We ran r2SCAN+rVV10 on monoclinic GeSeS in P2_1/c, No. 14 and found that its shear modulus is 10 GPa and its Young's modulus is 26 GPa.
We ran DFT-r2SCAN on tetragonal BaCoSi in P4/nmm, No. 129 and found that its density is 4.80 g/cm³, its energy above competing phases is -21 meV/atom, its cohesive energy is 4.22 eV/atom and its states at Fermi level is 0.47 per eV per atom.
When the trigonal Zr12Au4C9Bi6(0001) surface in P-31m, No. 162 is calculated with BEEF-vdW, on RPBE's structures, the adsorption energy of F by BEEF-vdW is 0.56 eV.
We ran DFT-r2SCAN on monoclinic Sr2BiCuTi2O9 in Cc, No. 9 and found that its volume is 11.9 Å³ per atom.
When monoclinic LiTlBa2Mg4W2O8(PO4)4 in C2, No. 5 is calculated with G0W0@r2SCAN, the theoretical band gap by G0W0 is 4.82 eV.
We ran DFT-r2SCAN on tetragonal BaCu2As2 in I4/mmm, No. 139 and found that its density is 6.61 g/cm³, its cohesive energy is 3.73 eV/atom and its states at Fermi level is 0.481 per eV per atom.
When the orthorhombic Ti3TaO3N(210) surface in Amm2, No. 38 is calculated with DFT-r2SCAN, the work function is 3.63 eV.
We ran DFT-r2SCAN on cubic HfPdAuIn in F-43m, No. 216 and found that its volume is 18.3 Å³ per atom.